First-principles data

Crystal	Symmetry	Case	Functional	Remark	Result
Ba2Mg2SeS3	Pmm2	-	PBEsol	-	vL (polycrystal) 4.575 km s⁻¹; transverse sound velocity vt of the polycrystalline aggregate 2.517 km s⁻¹; Debye characteristic temperature from elastic data 284.0 K
SnMoO4	P213	under biaxial strain of +3% in the (001) plane	PBEsol	-	E(ε) − E(0) 3.172 meV/atom; mean in-plane normal stress in the tension-positive convention 0.908 GPa
InAuZr	F-43m	-	LAK	-	V/N 24 A^3/atom
Al2InSbAs2	Cm	-	PBEsol	-	V/N 26 A^3/atom
In8P4As3Sb	P3m1	-	HISS+SOC	doubtful: the gap is so narrow that the bands may be crossed or inverted	computed Eg (direct) 0.143 eV
AlMn2LaMg	I-4m2	-	HSE06	doubtful: it relaxed to a cell whose proportions differ from the given one's by over 8%	density of states within about 0.2 eV of the Fermi energy 0.466 states/eV per atom; spin polarization near the Fermi level 26.13 %; Voigt–Reuss–Hill shear modulus 19.18 GPa; Hill Young's modulus EH 50.98 GPa; second-order elastic constant C11 60.08 GPa; second-order elastic constant C12 42.74 GPa
PbZnP2	I-42d	-	LDA	without LO-TO splitting	top zone-centre optical mode 351 cm^-1
NbF2Cl2	P2/c	at 4.5 GPa	rVV10	-	computed Eg 0.0 eV
Na2SrPbCl6	R3	+1.12% shear strain between [11-20] and [1-100]	HSE06	-	computed Eg 5.4 eV
Sc2ZnSi2	P4/mbm	-	MACE-MPA-0 (machine-learned potential)	-	Voigt–Reuss–Hill shear modulus 60.85 GPa; Hill Young's modulus EH 148.1 GPa; second-order elastic constant C11 130.5 GPa; second-order elastic constant C12 55.53 GPa; second-order elastic constant C13 59.83 GPa; second-order elastic constant C33 182.9 GPa
AlGa2N2P	P3m1	-	revTPSS	doubtful: it includes the strain energy of another functional's geometry	ΔHf -0.5 eV per atom
B3 MgSe	-	P = 1 GPa	PBEsol	without LO-TO splitting	top zone-centre optical mode 279 cm^-1